Computed values

We ran PBE0-D3(BJ) on the gas-phase reaction WOF4(PH3) → WOF4 + PH3 and found that its reactant W-P distance to the leaving group is 2.951 angstrom, its total Wiberg-Mayer bond order to the leaving ligand is 0.22, its relaxed force constant of the bond that breaks is 36 N/m, its net Bader charge on the leaving group in the reactant is 0.12 e and its De to unrelaxed fragments is 64 kJ/mol.